First-principles data

Calculations on the reaction O-H* + ZnMe2 → O-ZnMe* + CH4 (first ligand exchange) on hydroxylated m-HfO2(-111) slab carrying 2.3 terminal OH and 2.3 bridging OH groups per square nanometre (A_cell = 1.31 nm²) with r²SCAN+rVV10 (remark: the reference surface relaxed to a lower form) yield a zero-point correction to the barrier height measured from the adsorbed reactants of -0.13 eV, a ΔE_ZPE of the TS, referenced to infinitely separated reactants of -0.07 eV and a ZPE correction to the reaction energy from separated reactants to separated products of 0.01 eV.